DFT results

## amorphous InGaZnO_x (In/Ga/Zn molar ratio 5/1/3), O atom (bonded to 1 In and 2 Ga; 2.98 Å from the defect) at an O vacancy holding one H (charge +1; as H on metal; the missing O was bonded to 2 In, 1 Ga and 1 Zn; nearest metals In at 2.0 Å, In at 2.2 Å, Zn at 2.5 Å, Ga at 2.8 Å and Zn at 3.6 Å)
LAK on r2SCAN geometries results
remark: such values missed their lab check; a learned potential made the glass; the structure isn't a minimum in HSE06
electric quadrupole coupling constant C_Q of the O-17 nucleus: 4.89 MHz

## electron-impact ion-pair formation from gas-phase MoH2Cl4 giving rearranged MoH2Cl3⁺ and Cl⁻
r2SCAN-D4//ωB97X-D3(BJ) results
remark: not checked against measurements; the neutral has a lower form
0 K thermochemical threshold energy: 6.91 eV

## FSG dielectric (SiOF) with [F] = 7 at.% (Si36F8O68), one Cl2 molecule, min.-energy site, 1 cell, d(center–nearest atom) = 2.72 Å in pristine glass, min. contact d(Cl···O) = 2.97 Å
r2SCAN+rVV10 results
remark: not checked against measurements; the glass is a bond-switching model
energy of solution from the gas phase (negative if energetically favourable): -0.50 eV
E_sol(with ZPE) − E_sol(without ZPE): 0.02 eV

## low-density non-crystalline InGaZnO4 (mass density 5.53 g/cm³), O atom (bonded to 1 In, 1 Ga and 1 Zn; 3.85 Å from the defect) at an O vacancy holding two H (charge +2; as one H on metal and a hydroxyl; the missing O was bonded to 1 In and 2 Ga; nearest metals Ga at 1.7 Å, In at 2.2 Å, Ga at 2.5 Å, Zn at 3.0 Å and Ga at 3.5 Å)
HSE06 on r2SCAN geometries results
remark: such values missed their lab check; a learned potential made the glass
electric quadrupole coupling constant C_Q of the O-17 nucleus: 5.86 MHz

## amorphous In2O3, In atom (bonded to 6 O at 2.06 to 2.34 Å), defect-free, quenched sample 3
LAK on r2SCAN geometries results
remark: such values missed their lab check, which had only other elements; a learned potential made the glass
C_Q(¹¹⁵In): 201 MHz

## ZrO2 (Pca2₁) doped with Ce at 12.5% of the cation sublattice, (111) thin film under 0% epitaxial strain, equal biaxial, one Zr28Ce4O64 SQS supercell, single-domain, Cartesian 1 along the longest lattice vector of the polar cell, 3 along +P with fluorite as the zero of polarization
r2SCAN+rVV10 results
remark: not checked against measurements
piezoelectric stress constant e33: -1.75 C m⁻²
piezoelectric stress constant e31: -1.47 C m⁻²
piezoelectric stress constant e32: -1.76 C m⁻²
piezoelectric stress constant e15: -0.16 C m⁻²
piezoelectric stress constant e24: 0.74 C m⁻²

## atomic H adsorbed on TiN(111), with a full layer of NH in the places of the next N, coverage of 1.08 × 10¹⁴ cm⁻²
rev-vdW-DF2 results
remark: not checked against measurements; an idealized termination
binding energy to the surface (negative if bound): -2.25 eV
adsorption energy per half H2 molecule consumed, free H2 as reference: 0.18 eV

## ordered Ge0.25Si0.75 (space group No. 115), interstitial Cu, alloy with an ordered atomic arrangement
HSE06 hybrid DFT results
d_min(Cu–Si), q = +1: 2.45 Å
d_min(Cu–Si), q = 0: 2.39 Å

## wurtzite CdS, substitutional C on the Cd site
HSE06 hybrid DFT results
d_min(C–S), q = +2: 1.71 Å
C displacement from the ideal lattice site, charge state +2: 0.97 Å
d_min(C–S), q = +1: 1.76 Å
C displacement from the ideal lattice site, charge state +1: 0.89 Å
d_min(C–S), q = 0: 1.76 Å
C displacement from the ideal lattice site, charge state 0: 0.96 Å

## Co(Me-amd)2 adsorbed on Si-terminated CoSi2(111), Me-amd: N,N'-dimethylacetamidinate
RPBE//rev-vdW-DF2 results
remark: the same calculation in rev-vdW-DF2 missed its lab check
ΔE_ads (negative for stable adsorption): -1.79 eV
E_f (vs. Co(s), CH4(g), NH3(g), H2(g)): 10.46 eV

## gaseous CoCp(CO)(N2), name: carbonyl(cyclopentadienyl)(dinitrogen)cobalt
PBE0-D3(BJ)//ωB97X-D3(BJ) results
remark: not checked against measurements; the double hybrid and the other functionals disagree; a ground state's spin is unsure
first adiabatic ionization energy: 6.69 eV
vertical electron affinity (VEA): 0.26 eV

## bare Ru(0001) surface, bis(ethylcyclopentadienyl)ruthenium adsorbed on a full inhibitor layer of thiophene (bound by thiophene → C4H4S*; 2.5 per nm²), less one molecule per cell,, 1.57 nm² periodic slab model
transition-state theory on r2SCAN+rVV10 results
remark: not checked against measurements; with estimated vibrations
E_a(molecular desorption, 250 °C) in the Arrhenius rate law: 1.10 eV
log10 of the pre-exponential for desorption of the adsorbed molecule without reaction, in s⁻¹, at 250 °C: 18.2
log10 of the first-order rate constant for molecular desorption in s⁻¹ at 150 °C: 5.1
log10 of the first-order rate constant for molecular desorption in s⁻¹ at 250 °C: 7.6
log10 of the first-order rate constant for molecular desorption in s⁻¹ at 350 °C: 9.3

## gas-phase dissociative electron attachment e⁻ + TeCl(SMe) → Te(SMe)⁻ + Cl
r2SCAN-D4//ωB97X-D3(BJ) results
remark: not checked against measurements
0 K thermochemical threshold energy: 0.79 eV

## wurtzite-type Zn0.67Mg0.33O containing La at 8.33% of cation sites and charge-balancing cation vacancies at 4.17% of cation sites, fully relaxed, single Zn26Mg16La4O48 SQS
DFT-LDA results
remark: the same calculation in r2SCAN+rVV10 missed its lab check
optical dielectric constant normal to the c-axis: 4.01
ε∞ (E ∥ c): 4.11

## bare W(110) surface, reaction HfCp(OMe)3 → C8H13HfO3* + H* (by C-H scission; HfCp(OMe)3 = (cyclopentadienyl)trimethoxohafnium) at a full inhibitor layer of (dimethylamino)trimethylsilane (bound by SiMe3(NMe2) → SiC5H14N* + ½ H2; 2.0 per nm²), 1.48 nm² supercell, gas pressure 10 Pa
transition-state theory on r2SCAN+rVV10 results
remark: not checked against measurements; assumes that the H is carried off; the inhibitors move aside, over an unknown barrier; with estimated vibrations
log10(r_net / s⁻¹) per site at 150 °C, competing reactions neglected: -9.2
log10(r_net / s⁻¹) per site at 250 °C, competing reactions neglected: -8.9
log10(r_net / s⁻¹) per site at 350 °C, competing reactions neglected: -8.6

## gaseous HCOOMe, name: methyl formate
binary-encounter-Bethe (BEB) theory on Hartree-Fock orbitals with an ωB97M-V threshold results
remark: not checked against measurements
total electron ionization cross section at 100 eV: 7.22 Å²
total electron ionization cross section at 200 eV: 6.15 Å²
total electron ionization cross section at 500 eV: 3.81 Å²
total electron ionization cross section at 1000 eV: 2.36 Å²

## isolated Ni⁰–Xe⁰ atom pair, lab energies for Ni on stationary Xe, classical scattering off the repulsive wall of the lowest electronic state found
scalar-relativistic r2SCAN results
remark: not checked against measurements
cross-section for nuclear stopping at an energy of 145 eV: 265 eV Å²
cross-section for nuclear stopping at an energy of 434 eV: 515 eV Å²
cross-section for nuclear stopping at an energy of 1447 eV: 964 eV Å²
cross-section for nuclear stopping at an energy of 4341 eV: 1530 eV Å²

## amorphous Ga-Zn oxide (Ga:Zn = 1:1), O atom (bonded to 3 Ga; 2.50 Å from the defect) at interstitial H (charge -1; as H on metal; nearest metals Zn at 1.6 Å, Zn at 1.9 Å, Ga at 2.2 Å, Ga at 3.0 Å and Ga at 3.1 Å)
r2SCAN meta-GGA results
remark: such values missed their lab check; a learned potential made the glass; usually not the lowest form at this charge
electric quadrupole coupling constant C_Q of the O-17 nucleus: 6.51 MHz
electric-field-gradient (EFG) asymmetry η: 0.39

## hydroxylated h-La2O3(0001) with 10.0 OH/nm², reaction O-H* + AlCl3 → O-AlCl2* + HCl (first ligand exchange), 1.20 nm² simulation cell
RPBE//r2SCAN+rVV10 results
remark: r2SCAN+rVV10 missed its lab check on barriers; the saddle may be that of another motion
barrier height with respect to an intermediate: 1.18 eV
saddle-point energy relative to the separated reactants: -1.59 eV
reverse barrier from an intermediate: 0.82 eV
overall kinetic barrier for reaction and desorption (largest cumulative climb between any state and a later one): 1.18 eV

## the aqueous equilibrium [Zr(OH)4(H2O)2] + HNO2 ⇌ [Zr(NO2)(OH)3(H2O)2] + H2O, ligand, in any protonation state: nitrite
r2SCAN-D4/SMD//B3LYP-D4 with 12 explicit outer waters results
remark: not checked against measurements, and ωB97M-V/SMD's mean absolute error on binding constants is 1.8 log units
common logarithm of the reaction equilibrium constant at 25 °C: 3.3

## monoclinic ZrO2, O–H defect pair (O_i–H_i), charge 0, spin 1/2, about C1 symmetry, nucleus: Zr with 8 O at 2.06 to 2.36 Å, 4.26 Å from the atom with the most spin
r2SCAN on HSE06 geometries results
remark: this charge is never the stable one; the isotropic part is numerically unsure by about 3 MHz; the isotropic part lacks core polarization; in a test radical the isotropic part was over 25% off the all-electron value
isotropic component of the ⁹¹Zr hyperfine tensor: -5.15 MHz

## the reaction (Cp)* → cyclo[CCHCHCHCH]* + H* on Al-terminated Al3Ti(110)
RPBE//rev-vdW-DF2 results
E_a from the adsorbed reactant: 1.22 eV

## SiH3SiH surface species on a NiSi2(111) slab with silicon termination
rev-vdW-DF2 results
net adsorbate charge (Bader partitioning of the electron density): 0.16 e
change in work function due to adsorption of one adsorbate per 1.15 nm²: -0.11 eV
highest unscaled harmonic adsorbate frequency ω_max: 2159 cm-1

## SiH3N(CH3)2 adsorbed on Ni/Si-terminated NiSi(111) precovered with 2.6 Si per nm², 1.16 nm² cell
rev-vdW-DF2 results
remark: this method missed its lab check on clean surfaces; an adsorbed state may be short-lived; it may split as it lands
change in adsorption energy relative to the clean surface (positive = weaker binding): 0.32 eV